First-principles data

Compound & Case & Theory & Remark & Result \\
\hline
fluorine substituting for oxygen in amorphous InGaZnO$_{4}$ with a low density of 4.75 g/cm³ & at an O site originally bonded to Ga at 1.86 Å, Ga at 1.89 Å, In at 2.23 Å, Fermi level at the conduction band minimum, against ½F2 and ½O2 & HISS & a learned potential made the glass; not checked against measurements; one site in one model & energy required to form the defect in charge state +1 -0.38 eV; energy required to form the defect in charge state -1 -0.03 eV \\
W(CO)$_{5}$* on Si-terminated t-WSi$_{2}$(112) & - & rev-vdW-DF2 & this method missed its lab check & formation energy ΔE$_{f}$ with respect to solid tungsten and gaseous CH$_{4}$, H$_{2}$O and H$_{2}$ 8.50 eV \\
interstitial-type O defect near the boundary of non-crystalline HfO$_{2}$ on non-crystalline InGaZn$_{4}$O$_{7}$ & 7.1 Å into the amorphous InGaZn4O7 from interface 1, bonded to 1 In + 1 O + 1 Zn at charge 0, bonded to 1 Ga + 1 In + 1 Zn at charge -2, Fermi level at the VBM of amorphous InGaZn4O7, against O2 molecules & r²SCAN & one site in one model; the defect moves or rebonds away from this site; not converged with the cell's size; not checked against measurements & formation energy of the -2 charge state 2.15 eV \\
fluorine incorporated in place of oxygen in an amorphous oxide of In, Ga and Zn in the atomic ratio 1:3:2 & at an O site originally bonded to Ga at 1.84 Å, Zn at 1.89 Å, In at 2.16 Å, Fermi level at the conduction band minimum, against ½F2 and ½O2 & HSE06 (relaxed in HSE06) & a learned potential made the glass; not checked against measurements; one site in one model; may include the glass's own relaxation; the ion has left its site, so it's more like an interstitial near a neutral vacancy & energy required to form the defect in charge state -1 0.04 eV \\
SiH2CH3 adsorbed on Mo(110) & - & RPBE//rev-vdW-DF2 & the same calculation in rev-vdW-DF2 missed its lab check & formation energy taking CH$_{4}$(g), SiH$_{4}$(g) and H$_{2}$(g) as reference states -1.31 eV \\
interstitial F in amorphous Ga2O3 & at a site where it rests at charge -1 as a fluoride ion, with F bonded to Ga at 1.86 Å, Ga at 2.23 Å, Fermi level at the conduction band minimum, against ½F2 & HSE06 & a learned potential made the glass; not checked against measurements; one site in one model & energy required to form the defect in charge state -1 -3.42 eV \\
oxygen interstitial (O_i) in a-In-Ga-Zn-O with In:Ga:Zn = 5:1:3 & at a site where it rests at charge 0 as a peroxide ion, with O bonded to Ga at 2.03 Å, Zn at 2.14 Å, In at 2.37 Å, and O bonded to Zn at 2.13 Å, Zn at 2.21 Å, In at 2.31 Å, Fermi level at the conduction band minimum, against ½O2 & HSE06 (relaxed in HSE06) & a learned potential made the glass; not checked against measurements, and a related check on crystals missed; one site in one model & energy required to form the defect in charge state 0 0.64 eV; energy required to form the defect in charge state -1 0.26 eV; energy required to form the defect in charge state -2 -0.69 eV \\
adsorbed cyclo-CCCH(O)CHCHCH on the (10$\bar{1}$5) surface of ruthenium & - & RPBE//rev-vdW-DF2 & the same calculation in rev-vdW-DF2 missed its lab check & formation energy taking H$_{2}$O(g), CH$_{4}$(g) and H$_{2}$(g) as reference states 8.04 eV \\